First-principles data

BaIn3 [Pm-3m] was studied in PBEsol, where its heat of formation equals -0.29 eV atom⁻¹.
tetragonal Cu$_{5}$Sn$_{4}$ [I4/mmm] was studied in PBEsol, where its heat of formation equals 0.10 eV atom⁻¹.
orthorhombic V$_{2}$FeGa [Ama2] was studied in MACE-MPA-0 (machine-learned potential), where its heat of formation equals -0.19 eV atom⁻¹.
Within optPBE-vdW, tetragonal CaCuCl$_{4}$ [I4/mcm] is found to have a heat of formation of -1.64 eV atom⁻¹.
Within HSE06, orthorhombic TiTaIrRu$_{5}$ [Pmm2] is found to have a heat of formation of -0.35 eV atom⁻¹.
Within r2SCAN+D3(BJ), Cu2Se3 [R-3m] is found to have a heat of formation of -0.04 eV atom⁻¹.
Within r2SCAN+SOC, orthorhombic SrAg$_{2}$Pt [Cmcm] (remark: doubtful: it includes the strain energy of another functional's geometry) is found to have a heat of formation of -0.35 eV atom⁻¹.
orthorhombic ordered NbSe$_{0.5}$S$_{0.5}$ [Fmm2] was studied in r²SCAN, where its heat of formation equals -0.85 eV atom⁻¹.
Within MACE-MPA-0 (machine-learned potential), hexagonal BaZnSi [P6$_{3}$/mmc] is found to have a heat of formation of -0.37 eV atom⁻¹.
C5H4N2O3Te2 [P-1] was studied in r2SCAN+D3(BJ)-ATM, where its heat of formation equals -0.28 eV atom⁻¹.
Within r2SCAN+SOC, trigonal Pt$_{2}$In$_{3}$ [P$\bar{3}$m1] is found to have a heat of formation of -0.56 eV atom⁻¹.
orthorhombic Cu$_{2}$HgGeS$_{2}$Se$_{2}$ [Fmm2] was studied in r²SCAN, where its heat of formation equals -0.34 eV atom⁻¹.
Within OFR2, hexagonal YTe [P$\bar{6}$m2] is found to have a heat of formation of -1.43 eV atom⁻¹.
CsCrO2 [Fd-3m, no. 227] was studied in r²SCAN, where its heat of formation equals -1.85 eV atom⁻¹.
Within rev-vdW-DF2, trigonal ordered GaTe$_{0.5}$Se$_{0.5}$ [P3m1] is found to have a heat of formation of -0.42 eV atom⁻¹.
Within r²SCAN, tetragonal ZrNiAuSi$_{2}$ [I$\bar{4}$m2] is found to have a heat of formation of -0.55 eV atom⁻¹.
cubic Ir$_{2}$Si [Fm$\bar{3}$m] was studied in MACE-MPA-0 (machine-learned potential), where its heat of formation equals -0.52 eV atom⁻¹.
Experiment gives Ag0.5Au0.5 (alloy, Fm-3m) a formation enthalpy of -0.95 kcal/mol (solid solution). tetragonal AuAg [P4/nmm] was studied in RPA@r2SCAN (remark: doubtful: it includes the strain energy of another functional's geometry), where its heat of formation equals -0.01 eV atom⁻¹.
rhombohedral CdBi$_{2}$S$_{4}$ [R$\bar{3}$m] was studied in rSCAN (remark: doubtful: it includes the strain energy of another functional's geometry), where its heat of formation equals -0.50 eV atom⁻¹.
Within HSE06+D3(BJ), triclinic C$_{26}$H$_{12}$Se$_{8}$ [P$\bar{1}$] is found to have a heat of formation of 0.23 eV atom⁻¹.
Sc2In2P3F3 [C2] was studied in PET-MAD-S 1.6 (machine-learned potential), where its heat of formation equals -1.90 eV atom⁻¹.
rhombohedral Li$_{3}$MoO$_{3}$F$_{3}$ [R3] was studied in WC (remark: doubtful: it includes the strain energy of another functional's geometry), where its heat of formation equals -2.58 eV atom⁻¹.
Within HSE06, hexagonal CdAuSb [P6$_{3}$mc] (remark: doubtful: it includes the strain energy of another functional's geometry) is found to have a heat of formation of -0.06 eV atom⁻¹.
Within LAK, triclinic ZnIn$_{3}$AsSe$_{4}$ [P1] (ordered, space group P1, 39% unlike pairs) (remark: doubtful: it includes the strain energy of another functional's geometry) is found to have a heat of formation of -0.71 eV atom⁻¹.